First-principles data

## In-Zn-O in the amorphous phase (In:Zn at. ratio 5:1), In atom (bonded to 5 O; 3.89 Å from the defect) at an O vacancy with one H 2.1 Å away (charge -1; as H on metal; the missing O was bonded to 3 In; the metals nearest to the vacant site are In at 1.7 Å, In at 1.8 Å, In at 2.2 Å, In at 3.6 Å and In at 3.9 Å)
r²SCAN results
remark: such values missed their lab check, which had only other elements; a learned potential made the glass; the structure isn't a minimum in HSE06; metals trap two of the electrons, and in HSE06 such forms are almost never as stable as charge +1
indium-115 quadrupolar coupling C_Q: -179 MHz
electric-field-gradient (EFG) asymmetry η: 0.56

## In-Zn-O in the amorphous phase (In:Zn at. ratio 2:1), In atom (bonded to 5 O; 3.69 Å from the defect) at an O vacancy (charge 0; the missing O was bonded to 1 In and 2 Zn; nearest metals Zn at 1.7 Å, In at 1.8 Å, Zn at 2.4 Å, In at 3.5 Å and In at 3.5 Å)
LAK on r²SCAN geometries results
remark: such values missed their lab check, which had only other elements; a learned potential made the glass; includes a lasting rearrangement of the glass
indium-115 quadrupolar coupling C_Q: 202 MHz